Computed values

Crystal	Symmetry	System	Method	Average outward displacement of the defect's nearest neighbors [Å]	max. displacement of host atoms [Å]
Y3Ag3SnSe8	#166	point defect v_Y^{0}, simulation box of 30 atoms	DFT (r2SCAN)	0.022	0.401